DFT results

HSE06+SOC run on SiAs4Se8 (F-43m), n-type carriers finished: Seebeck coefficient S at T = 600 K and doping concentration 1e+18 cm⁻³ = -512 μV/K, Seebeck coefficient S at T = 600 K and doping concentration 1e+19 cm⁻³ = -316 μV/K, Seebeck coefficient S at T = 600 K and doping concentration 1e+20 cm⁻³ = -140 μV/K, Seebeck coefficient S at T = 600 K and doping concentration 1e+21 cm⁻³ = -36 μV/K
r2SCAN+SOC run on CrLa6O12 (R-3), positive charge carriers (holes) (remark: The undoped crystal's own electrons and holes change the coefficient by 10 μV/K or more up to 10¹⁹ per cm³ at 900 K, and the second set's often at heavier doping and lower temperature too. Those values hang on the gap, and on giving electrons and holes the same relaxation time. r2SCAN usually makes a gap too narrow. HSE06 gives these bands a gap of 2.03 eV; The holes are so heavy that they may hop rather than move in bands, which the calculation assumes) finished: Seebeck coefficient S at T = 600 K and doping concentration 1e+18 cm⁻³ = 832 μV/K, Seebeck coefficient S at T = 600 K and doping concentration 1e+19 cm⁻³ = 636 μV/K, Seebeck coefficient S at T = 600 K and doping concentration 1e+20 cm⁻³ = 438 μV/K, Seebeck coefficient S at T = 600 K and doping concentration 1e+21 cm⁻³ = 240 μV/K